DFT results

We ran r2SCAN+rVV10 shifted to the HSE06 gap on HgPdCl6 [P-31c] and found that its zero-frequency electronic refractive index is 2.28, its ion-clamped dielectric constant is 5.20, its real part of the complex refractive index at 589 nm is 2.55, its birefringence in the long-wavelength limit is 0.003, its birefringence value (Δn) at λ = 589 nm is 0.026 and its direct absorption edge (α = 1 μm⁻¹) is 2.38 eV.
When La6SnP2Te3 [C2/m, no. 12] is calculated with r2SCAN+rVV10, the reflectivity (450 nm) is 32 %, the reflectivity (550 nm) is 29 %, the reflectivity (633 nm) is 24 % and the reflectivity (650 nm) is 24 %.
We ran r²SCAN on Ca3CuGa3Ge2 [P-62m, no. 189] and found that its plasma frequency is 3.40 eV, its square root of the mean-square Fermi velocity is 6.83 ×10⁵ m/s, its ρ0λ product is 30.4 ×10⁻¹⁶ Ω m², its lowest plasma frequency ωp is 3.19 eV, its largest principal value of ωp is 3.78 eV and its resistivity × MFP along the best axis is 22.8 ×10⁻¹⁶ Ω m².
When RuRh2PtGa4 [R-3m, no. 166] is calculated with r²SCAN, the EFG Vzz (Ru) is -1.96 ×10²¹ V/m², the asymmetry parameter of the electric field gradient at Ru is 0.00, the magnitude of e²qQ/h at the Ru site is 21.8 MHz, the highest ν_NQR(Ru) is 6.53 MHz, the EFG Vzz (Rh) is 0.51 ×10²¹ V/m² and the asymmetry parameter of the electric field gradient at Rh is 0.00.